Computed values

Q: What does r²SCAN give for cubic Hf2LaKO6 in No. 225?
A: The computed E_gap is 3.28 eV.